Calculated properties

| Compound | Symmetry | Functional | Shortest interatomic contact [angstrom] |
|---|---|---|---|
| PtNiCu6 | C2/m, monoclinic | r2SCAN | 2.464 |